SrCuSi (P63/mmc) | r2SCAN meta-GGA | CIELAB lightness L*: 85 | color coordinate a*: -4 | b* value: 6 | CIE 1976 a,b chroma: 7